AgSn in I4/m, (100) surface, 10.6 Å film; hybrid DFT (HSE06) (remark: doubtful: it includes the strain energy of another functional's geometry); surface energy σ 0.55 J/m²
arsenopyrite-type iridium pernitride, Te-on-Ir substitution (Te$_{Ir}$), 1 in every 16 substituted; r2SCAN+D3(BJ)-ATM; calculated ε(lowest unoccupied) − ε(highest occupied) 0.074 eV
PtTe in R-3m, Sn substituting for Pt, 1 in 14; DFT (r2SCAN) (remark: doubtful: it includes the strain energy of another functional's geometry); energy of substitution 0.95 eV
(100) orthorhombic YWN$_{3}$ surface in Ama2, orthorhombic, film thickness 7.5 Å; hybrid DFT (HSE06); calculated VBM–CBM gap 3.10 eV